PBEsol predicts that the band of the antisymmetric deformation of CH3 bonded to C (mixed with the scissor of CH2 bonded to C and N; 4 modes per cell) at the reacting site after the step O-H* + O-Hf(NEtMe)3* → (O)2Hf(NEtMe)2* + HNEtMe (earlier: Hf(NEtMe)4 binds at O-H and loses NEtMe as HNEtMe) on amorphous SiO2 with 4.1 OH per nm² (1.5 nm² cell) (remark: not checked against measurements; one small patch, and a learned potential made the glass; the product may have lower forms) has an out-of-plane IR intensity per cell of 5.8 km/mol.